Calculated properties

Within transition-state theory on r²SCAN+rVV10, the reaction Ge2H6(g) → Ge2H5* + H* (dissociative adsorption) at two neighbouring rebonded atoms at a step's foot (bare Si and bare Si) on clean Si(001)-2x1, rebonded SB-stepped (4.73 nm² supercell) (remark: this method missed its lab check on barriers; the steps were kept buckled, though a level form with spins is lower in some methods) is found to have a log10 of the rate in s⁻¹ per unoccupied site for gas-phase reactant at 1 Torr crossing the barrier at 800 °C of 4.2 and a log10 of the rate in s⁻¹ per unoccupied site for gas-phase reactant at 1 Torr crossing the barrier at 1000 °C of 3.8.
The etch step (*O)3SiCl + Cl2(g) → (*O)2SiCl2 + *OCl (Cl2 breaking the Si-O back bond) on amorphous SiO2 slab terminated with OH at an areal density of 4.1 nm⁻² (initial coordination shell of the reacting Si: 3 O at 1.61, 1.63 and 1.64 Å plus 1 Cl at 2.01 Å, scissile bond 1.64 Å, supercell area 1.45 nm²) was studied in transition-state theory on rev-vdW-DF2//r²SCAN+rVV10 (remark: r2SCAN+rVV10 missed its lab check on barriers; a lower path may exist; one patch of a glass that a learned potential made; one site of one small amorphous model; the surface is metastable, as it has a lower form), where its log10 of the forward rate per vacant site (s⁻¹) from the gas at a reactant partial pressure of 1 Torr and 25 °C equals -36.3, its log10 of the forward rate per vacant site (s⁻¹) from the gas at a reactant partial pressure of 1 Torr and 250 °C equals -19.6, its log10 of the forward rate per vacant site (s⁻¹) from the gas at a reactant partial pressure of 1 Torr and 600 °C equals -10.6, its decadic logarithm of the barrier-crossing rate constant in s⁻¹ from the adsorbed state at 25 °C equals -33.9, its decadic logarithm of the barrier-crossing rate constant in s⁻¹ from the adsorbed state at 250 °C equals -14.2 and its decadic logarithm of the barrier-crossing rate constant in s⁻¹ from the adsorbed state at 600 °C equals -3.8.